| Crystal | Symmetry | Method | Compression modulus [GPa] |
|---|---|---|---|
| tetragonal MgBeS2 (magnesium beryllium sulfide) | P41212 | r2SCAN | 68 |